Calculations on a Ga atom (bonded to 4 O; 3.22 Å from the defect) at an O vacancy (charge 0; the missing O was bonded to 2 Ga and 1 Zn; nearest metals Zn at 1.4 Å, Ga at 1.6 Å, Ga at 2.6 Å, Ga at 3.2 Å and Zn at 3.5 Å) in amorphous InGaZnO4 (cooled at 3 K/ps) with LAK on r2SCAN geometries (remark: such values missed their lab check; a learned potential made the glass; the sign means little, as η is near 1) yield a NQCC C_Q for Ga-71 of 13.4 MHz.